Simulation summary

## Si(111), with one H on each top Si atom, after 5.2 exchanges per nm² of H for Cl, one impact of a neutral 50 eV Ar atom, incident along the normal, on a line that passes 1.16 Å from Cl 2.0 Å above the top and 1.16 Å from Si 0.1 Å below the top, slab at 0 K, at the moment of the greatest force on the projectile
r2SCAN+rVV10 on r2SCAN geometries results
remark: not checked against measurements; one trajectory, not a mean
P.E. w.r.t. the resting slab and a non-interacting projectile: 13.29 eV

## rearranged form of bare β-Si3N4(0001), one impact of a neutral 25 eV Ar atom, incident along the normal, on a line that passes 1.78 Å from N 0.8 Å below the top and 0.46 Å from Si 1.9 Å below the top, slab at 0 K, at the moment of the greatest force on the projectile
PBEsol on r2SCAN geometries results
remark: not checked against measurements; one trajectory, not a mean
P.E. w.r.t. the resting slab and a non-interacting projectile: 13.58 eV

## a-SiO₂ with F (reconstructed), one impact of a neutral 50 eV Ar atom, incident 30° off normal, on a line 1.24 Å from O 2.6 Å below the top and 1.90 Å from Si 4.0 Å below the top, slab at 0 K, at peak force on the projectile
RPBE on r2SCAN geometries results
remark: not checked against measurements; one trajectory, not a mean; a learned potential made the glass
P.E. w.r.t. the resting slab and a non-interacting projectile: 8.29 eV